DFT results

Within r2SCAN shifted to the HSE06 gap, Sm3NbO4S3 in Pna21 is found to have a refractive index along the a axis at 589 nm of 2.54, a refractive index for 589 nm light polarised parallel to the b-axis of 2.49 and a refractive index along the c axis at 589 nm of 2.53. Within r2SCAN+rVV10 shifted to the HSE06 gap, TaS4 in C2/c is found to have a refractive index for 589 nm light polarised parallel to the b-axis of 2.79, a 589 nm refractive index for polarization 4° off the c-axis of 2.84 and a n (λ = 589 nm, E nearly ⊥ bc) of 4.23. Within r2SCAN+rVV10 shifted to the HSE06 gap, KTl2In3Br6 in C2/m is found to have a refractive index n for 589 nm light polarised almost normal to the a–b plane of 2.44, a principal refractive index at 589 nm (4° from a) of 2.52 and a refractive index for 589 nm light polarised parallel to the b-axis of 2.63. Sc3MoO7 in C222_1 was studied in r2SCAN+U shifted to the HSE06 gap, where its refractive index along the a axis at 589 nm equals 2.42, its refractive index for 589 nm light polarised parallel to the b-axis equals 2.38 and its refractive index along the c axis at 589 nm equals 2.23. Sr4Fe3MoO12 in P4/mmm was studied in r2SCAN+U shifted to the HSE06 gap, where its real part of the refractive index at 589 nm with the electric field perpendicular to c equals 1.95 and its refractive index along the c axis at 589 nm equals 2.60. Within r2SCAN shifted to the HSE06 gap, Mg3AsN in R-3c is found to have a real part of the refractive index at 589 nm with the electric field perpendicular to c of 3.24 and a refractive index along the c axis at 589 nm of 3.25. Within r2SCAN+rVV10 shifted to the HSE06 gap, Cs3RbRh2O6 in C2/m is found to have a 589 nm refractive index for polarization 51° off the c-axis of 1.51, a principal refractive index at 589 nm (38° from a) of 1.99 and a refractive index for 589 nm light polarised parallel to the b-axis of 2.71. Within r2SCAN+rVV10 shifted to the HSE06 gap, Tl2ReBr4Cl2 in C2/m is found to have a principal refractive index at 589 nm (52° from a) of 2.30, a refractive index for 589 nm light polarised parallel to the b-axis of 2.32 and a 589 nm refractive index for polarization 15° off the c-axis of 2.34. CsBi in P2_1/c was studied in r2SCAN+rVV10 shifted to the HSE06 gap, where its principal refractive index at 589 nm (14° from a) equals 2.89, its 589 nm refractive index for polarization 38° off the c-axis equals 3.36 and its refractive index for 589 nm light polarised parallel to the b-axis equals 3.97. Rb2KFeOF5 in I4mm was studied in r2SCAN+U shifted to the HSE06 gap, where its real part of the refractive index at 589 nm with the electric field perpendicular to c equals 1.51 and its refractive index along the c axis at 589 nm equals 1.73. C15H13BrO4 in P-1 was studied in r2SCAN+rVV10 shifted to the HSE06 gap, where its refractive index for 589 nm light polarised at an angle of 31° to the b-axis equals 1.63, its principal refractive index at 589 nm (31° from a) equals 1.77 and its 589 nm refractive index for polarization 43° off the c-axis equals 1.91. Within r2SCAN+rVV10 shifted to the HSE06 gap, C9H8N2O in P-1 is found to have a principal refractive index at 589 nm (55° from a) of 1.55, a 589 nm refractive index for polarization 17° off the c-axis of 1.96 and a principal refractive index at 589 nm (36° from a) of 2.39. Within r2SCAN+rVV10 shifted to the HSE06 gap, C11H18N4O2S2 in P-1 is found to have a refractive index for 589 nm light polarised at an angle of 36° to the b-axis of 1.70, a 589 nm refractive index for polarization 37° off the c-axis of 1.84 and a principal refractive index at 589 nm (29° from a) of 2.00. Na3Tl3NiBr8 in R-3m was studied in r2SCAN+U+rVV10 shifted to the HSE06 gap, where its real part of the refractive index at 589 nm with the electric field perpendicular to c equals 1.94 and its refractive index along the c axis at 589 nm equals 2.05. Within r2SCAN shifted to the HSE06 gap, Er2OS2 in P2_1/c is found to have a principal refractive index at 589 nm (47° from a) of 2.41, a 589 nm refractive index for polarization 38° off the c-axis of 2.49 and a refractive index for 589 nm light polarised parallel to the b-axis of 2.49. CoGeO3 in R-3 was studied in r2SCAN+U shifted to the HSE06 gap, where its real part of the refractive index at 589 nm with the electric field perpendicular to c equals 2.02 and its refractive index along the c axis at 589 nm equals 2.00. Within r2SCAN+rVV10 shifted to the HSE06 gap, C4H6N8O8 in P2_1 is found to have a refractive index n for 589 nm light polarised almost normal to the a–b plane of 1.69, a refractive index for 589 nm light polarised parallel to the b-axis of 1.74 and a principal refractive index at 589 nm (6° from a) of 1.83. SiP2Se6 in R3 was studied in r2SCAN+rVV10 shifted to the HSE06 gap, where its real part of the refractive index at 589 nm with the electric field perpendicular to c equals 3.78 and its refractive index along the c axis at 589 nm equals 2.79. Tl3Y2CrS6 in C2/m was studied in r2SCAN shifted to the HSE06 gap, where its principal refractive index at 589 nm (7° from a) equals 3.02, its refractive index for 589 nm light polarised parallel to the b-axis equals 3.08 and its refractive index n for 589 nm light polarised almost normal to the a–b plane equals 3.21. Tl3BS3 in P2_1/m was studied in r2SCAN shifted to the HSE06 gap, where its 589 nm refractive index for polarization 28° off the c-axis equals 2.77, its principal refractive index at 589 nm (35° from a) equals 3.17 and its refractive index for 589 nm light polarised parallel to the b-axis equals 3.33. SrCeCuSeS2 in Cmcm was studied in r2SCAN shifted to the HSE06 gap, where its refractive index along the a axis at 589 nm equals 2.41, its refractive index for 589 nm light polarised parallel to the b-axis equals 2.30 and its refractive index along the c axis at 589 nm equals 2.42. Within r2SCAN+rVV10 shifted to the HSE06 gap, C6H15Cl3N3P3 in P-1 is found to have a 589 nm refractive index for polarization 36° off the c-axis of 1.77, a refractive index for 589 nm light polarised at an angle of 37° to the b-axis of 1.78 and a refractive index along the a axis at 589 nm of 1.93. Within r2SCAN shifted to the HSE06 gap, CuRhSnS4 in Imma is found to have a refractive index along the a axis at 589 nm of 4.16, a refractive index for 589 nm light polarised parallel to the b-axis of 4.20 and a refractive index along the c axis at 589 nm of 4.01. Within r2SCAN shifted to the HSE06 gap + SOC, α-NaFeO2-type KBiS2 is found to have a real part of the refractive index at 589 nm with the electric field perpendicular to c of 3.79 and a refractive index along the c axis at 589 nm of 3.08.